First-principles data

formula  theory  remark  H(TS) − H(separated reactants) at 298 K on the singlet (S = 0) surface [kJ mol⁻¹]
In(CH₃)₂Cl + HCl → In(CH₃)Cl₂ + CH₄ (gas-phase protonolysis)  PBE0-D3(BJ)//ωB97X-D3(BJ)  the same calculation in ωB97M-V missed its lab check on activation energies  23.6
vapor-phase SiF₂ insertion into a bond of VOCl₃ producing VO(SiClF₂)Cl₂  r2SCAN-D4//ωB97X-D3(BJ)  the same calculation in ωB97M-V missed its lab check on activation energies  0.6
BCl(NH₂)₂ + NH₃ → B(NH₂)₃ + HCl (gas-phase protonolysis)  CCSD(T)//ωB97X-D3(BJ)  the same calculation in ωB97M-V missed its lab check on activation energies  46.7
the gas-phase ligand exchange GeCl2(CH3)2 + Al(CH3)3 → GeCl(CH3)3 + Al(CH3)2Cl  PW6B95-D3(BJ)//ωB97X-D3(BJ)  not checked against measurements  48.6